DFT results

With MACE-MPA-0 (machine-learned potential), we obtain for a (11-20) slab of Ti$_{4}$AuGaC$_{2}$ (space group P-6m2) (6.1-Å-thick slab) a surface energy of 2.1 J/m². With HISS, we obtain for a (110) slab of Rh$_{4}$PtAl$_{5}$ (space group P4/mmm) (4.2-Å-thick slab) (remark: doubtful: it includes the strain energy of another functional's geometry) a surface energy of 2.1 J/m². With PET-OMat-S (machine-learned potential), we obtain for a (100) slab of BaMgAsH (space group P4/nmm) (11.0-Å-thick slab) a surface energy of 0.7 J/m². Calculations on a (010) slab of CaAgSb (space group Pnma) (4.6-Å-thick slab) with PET-MAD-S 1.6 (machine-learned potential) yield a surface energy of 0.8 J/m². With PET-MAD-S 1.6+D3(BJ) (machine-learned potential), we obtain for the (11-20) surface of Cd5S2Se3 (space group R3m) (4.2 Å film) a surface energy of 0.4 J/m². With DFT (PBEsol), we obtain for a (110) slab of RuIrCu (space group P4/nmm) (7.6-Å-thick slab) a surface energy of 3.0 J/m². Calculations on a (100) slab of Ni$_{4}$Cu$_{3}$Zn (space group I4/mmm) (9.9-Å-thick slab) with r2SCAN+rVV10 yield a surface energy of 2.3 J/m². With MACE-MPA-0 (machine-learned potential), we obtain for a (100) slab of Zn3SSeTe (space group Imm2) (6.1 Å thick) a surface energy of 0.3 J/m².